Calculated properties

- La1 O6 Pd1 Sb1 in P312: r²SCAN shifted to the HSE06 gap n$_o$(589 nm) 2.29, refractive index along the c axis at 589 nm 2.15
- barium orthoborate in Pnnm: DFT (r2SCAN) average QTAIM atomic volume of Ba 26.2 Å^3, average QTAIM atomic volume of B 1.7 Å^3, average QTAIM atomic volume of O 17.6 Å^3
- Cs1 Pb2 Rb1 Sb2 in P3m1: r²SCAN+rVV10 shifted to the HSE06 gap n$_o$(589 nm) 4.12, refractive index along the c axis at 589 nm 2.88
- Ag1 Au1 Mg4 Pd2 in R$\bar{3}$m: DFT (r2SCAN) C$_{11}$ 154 GPa, C$_{12}$ 68.1 GPa, C$_{13}$ 53.9 GPa, C$_{33}$ 168 GPa, C$_{44}$ 27.8 GPa, C$_{14}$ -20.1 GPa
- Ac1 B4 Co4 Y1 in P4/mmm: DFT (r2SCAN) 4d orbital population per Y atom (occupied states) 2.0, centre of gravity of the occupied Y 4d states with respect to the Fermi energy -3.33 eV, 6d orbital population per Ac atom (occupied states) 2.2, centre of gravity of the occupied Ac 6d states with respect to the Fermi energy -3.30 eV, 5f orbital population per Ac atom (occupied states) 0.4, centre of gravity of the occupied Ac 5f states with respect to the Fermi energy -3.45 eV
- CsCuZrSeS2 in Cmcm: r²SCAN+rVV10 Cu quadrupolar coupling constant C$_Q$ (absolute value) 2.15 MHz, highest Cu NQR frequency 1.20 MHz, principal component of the electric field gradient at the zirconium site 3.24 ×10²¹ V/m², quadrupole asymmetry parameter for zirconium 0.25, Zr quadrupolar coupling constant C$_Q$ (absolute value) 13.8 MHz, highest Zr NQR frequency 4.09 MHz
- Cr2 S4 Ti1 in C2/m: DFT (r2SCAN) C$_{44}$ 57.0 GPa, C$_{55}$ 57.1 GPa, C$_{66}$ 52.7 GPa, C$_{15}$ -5.0 GPa, C$_{25}$ 1.8 GPa, C$_{35}$ 13.9 GPa
- Au4 Mg4 Pd5 in I4/m: DFT (r2SCAN) principal component of the electric field gradient at the magnesium site -0.35 ×10²¹ V/m², quadrupole asymmetry parameter for magnesium 0.71, Mg quadrupolar coupling constant C$_Q$ (absolute value) 1.70 MHz, highest Mg NQR frequency 0.471 MHz
- Fe4 Ga4 La3 in I$\bar{4}$3m: DFT (r2SCAN) formation enthalpy -0.3 eV/atom
- Ag5 F2 Se2 in C2/m: DFT (r2SCAN) unscreened Drude plasma frequency ħω_p 1.66 eV, minimum unscreened ħω_p over polarizations 1.24 eV, lowest volume plasmon energy E$_p$ 1.38 eV, width Δ(ħω) of the transparency band above the plasmon 0.01 eV, solar absorptance of an opaque sample 74 %, luminous transmittance T$_{lum}$ for a 10 nm thin film 74 %
- Hg1 Na2 Te2 in Ibam: r²SCAN+rVV10 effective mass of electrons 0.34 mₑ
- Fr1 Np2 O6 in P$\bar{1}$: r²SCAN+U average partial charge on francium by Bader partitioning 0.93 e, average partial charge on neptunium by Bader partitioning 2.80 e, average partial charge on oxygen by Bader partitioning -1.09 e